We ran DFT-LDA on a neutral Te vacancy (VTe) (next to 3 Sb) in a sheet of ordered BiSbSe1.5Te1.5 (cell size N_atoms = 20) (remark: doubtful) and found that its ionization potential is 5.1 eV.

We ran HSE06 hybrid DFT on the (100) facet of θ-Al2O3 (17.4 Å thick layer) and found that its ionization potential is 8.1 eV.

We ran PBEsol+D3(BJ) on the (001) facet of orthorhombic BaH2 (11.6 Å thick layer) and found that its ionization potential is 3.6 eV.

We ran HSE06 hybrid DFT on the (11-20) facet of rhombohedral ordered AlP0.5As0.5 (space group R3m, rhombohedral) (13.8 Å thick layer) and found that its ionization potential is 5.9 eV.

When the (010) surface of M-type LuTaO4 (space group C2/c) (10.9 Å film) is calculated with DFT (PBE), the ionization potential is 7.2 eV.

We ran PBE0@PBE on the (111) facet of vacancy-ordered double perovskite SnRb2Br6 (space group Fm-3m, cubic) (18.4 Å thick layer) and found that its ionization potential is 7.6 eV.

When the (11-20) facet of trigonal ordered Cd0.25Hg0.25Zn0.5S (space group P3m1, trigonal) (3.9 Å thick layer) is calculated with DFT (PBE), the ionization potential is 6.1 eV.

When the (0001) surface of Si3As3N (space group P63/m) (7.7 Å film) is calculated with PBEsol+D3(BJ), the ionization potential is 4.7 eV.

When the (001) facet of moganite (SiO2) (space group C2/c, monoclinic) (3.4 Å thick layer) is calculated with DFT (PBEsol), the ionization potential is 8.4 eV. Experimentally, SiO2 (amorphous) has an ionisation energy of 9.4 eV.

We ran HSE06@PBE on a two-dimensional structure of ordered SnS0.5Se0.5 and found that its ionization potential is 4.3 eV.

We ran DFT (PBE) on a neutral Te vacancy (VTe) (site 1 of 4) in a sheet of Sb4AsTe4Br (cell size N_atoms = 20) (remark: doubtful) and found that its ionization potential is 5.3 eV.

We ran r2SCAN meta-GGA on the (10-10) facet of hexagonal GeHfO4 (space group P63mc, hexagonal) (5.2 Å thick layer) and found that its ionization potential is 5.9 eV.

When the (0001) surface of Y2O3 (space group R-3c) (7.6 Å film) is calculated with HSE06@PBE, the ionization potential is 5.2 eV.

When the (11-20) facet of trigonal LiBSe2 (space group P3m1, trigonal) (8.8 Å thick layer) is calculated with PBE+D3(BJ), the ionization potential is 4.4 eV.

We ran DFT (PBE) on the (110) facet of sphalerite-type CdTe (16.1 Å thick layer) and found that its ionization potential is 5.2 eV. As measured, it has an ionisation energy of 5.78 eV ((110) face, photothreshold).

When the (110) surface of CuBS2 (space group I-42d) (7.0 Å film) is calculated with DFT (PBE), the ionization potential is 5.3 eV.